With HSE06 hybrid DFT, we obtain for missing oxygen atom in amorphous In-Ga-Zn oxide with In, Ga and Zn in the atomic ratio 1:2:1 (8 sites averaged, 1 In and 2 Ga around the O site) (remark: a learned potential made the glass; probably too shallow; leaves out levels buried in the valence band) an occupied Kohn–Sham defect level relative to the CBM, q = 0 of -1.77 eV.

With HSE06 hybrid DFT, we obtain for an O vacancy in amorphous Ga-Zn oxide (Ga:Zn = 1:1) (mean over 3 sites with 3 Ga around the O site) (remark: a learned potential made the glass; probably too shallow; leaves out levels buried in the valence band) an occupied Kohn–Sham defect level relative to the CBM, q = 0 of -2.32 eV.

With HSE06 (relaxed in HSE06), we obtain for H interstitial in an amorphous In-Ga mixed oxide (In:Ga = 2:1 by moles of metal) (avg. over sites) (remark: a learned potential made the glass; not checked against measurements; leaves out levels buried in the valence band, so may be too shallow; some of its traps are shallow in r2SCAN, and may ionise in a larger cell) a filled Kohn-Sham defect level relative to the conduction band minimum (charge -1, as a hydroxyl beside two trapped electrons) of -0.95 eV.

With DD-PBE0, we obtain for an O vacancy holding one H in amorphous In-Ga oxide (In:Ga = 1:2) (mean over sites) (remark: a learned potential made the glass; not checked against measurements; leaves out levels buried in the valence band, so may be too shallow; some of its traps are shallow in r2SCAN, and may ionise in a larger cell) an occupied Kohn–Sham defect level relative to the CBM, q = -1 of -2.10 eV.

Calculations on an O vacancy holding one H in amorphous Ga-Zn oxide (Ga:Zn = 2:1) (site-averaged (12 sites) with 2 Ga + 1 Zn in the surrounding shell) with HSE06 hybrid DFT (remark: a learned potential made the glass; not checked against measurements; leaves out levels buried in the valence band; some of its traps are shallow in r2SCAN, and may ionise in a larger cell) yield an occupied Kohn–Sham defect level relative to the CBM, q = -1 of -1.75 eV.

With HSE06 (relaxed in HSE06), we obtain for missing oxygen atom in amorphous In-Ga-Zn oxide with In, Ga and Zn in the atomic ratio 1:3:6 (avg. over sites) (remark: a learned potential made the glass; probably too shallow; leaves out levels buried in the valence band, so may be too shallow; some of its traps are shallow in r2SCAN, and may ionise in a larger cell) an occupied Kohn–Sham defect level relative to the CBM, q = 0 of -1.71 eV.

With HSE06 (relaxed in HSE06), we obtain for an O vacancy in amorphous In-Ga-Zn oxide (In:Ga:Zn = 3:1:1) (mean over sites) (remark: a learned potential made the glass; probably too shallow; leaves out levels buried in the valence band, so may be too shallow; some of its traps are shallow in r2SCAN, and may ionise in a larger cell) an occupied Kohn–Sham defect level relative to the CBM, q = 0 of -1.12 eV.

Calculations on missing oxygen atom in amorphous In-Ga-Zn oxide with In, Ga and Zn in the atomic ratio 2:1:2 (avg. over sites) with r2SCAN meta-GGA (remark: a learned potential made the glass; probably too shallow; leaves out levels buried in the valence band, so may be too shallow; some of its traps are shallow in r2SCAN, and may ionise in a larger cell) yield an occupied Kohn–Sham defect level relative to the CBM, q = 0 of -0.61 eV.